Calculated properties

r2SCAN run on Cu₃Au₂Ga₂ (space group C2/m) finished: resistivity times mean free path along worst axis = 11.7 ×10⁻¹⁶ Ω m²
r2SCAN run on HoCo12B6 (space group R-3m) finished: resistivity times mean free path along worst axis = 17.3 ×10⁻¹⁶ Ω m², spin polarisation of current = 53 %